Calculated properties

| crystal | space group | functional | formation energy per atom [eV atom⁻¹] |
|---|---|---|---|
| W8AlGe | R-3m | PBE | 0.09 |